Simulation summary

crystal; symmetry; system; functional; result; expt.
Al6PN5; No. 8; -; SevenNet-l3i5 (machine-learned potential); volume 12 Å³/atom; -
LaPd2Sb2; P4/nmm; Ge substituting for Sb (5-fold site), 25% Ge; LDA; density of states within about 0.4 eV of the Fermi level 0.484 states/eV per atom; -
AlN; F-43m; (110) surface, 9.3 Å film; PBE; ionization energy 5.7 eV; AlN (P63mc): ionisation energy 9.5 eV (air-exposed epitaxial film, unchanged after sputter and anneal, synchrotron ARUPS)
Sc2InN3; P-3m1; (10-10) surface, 5.6 Å film; PBEsol; "mean distance to the nearest neighbour 2.029 Å; distance between the film's outermost nuclei 4.477 Å; shortest distance between two atoms 2.006 Å"; -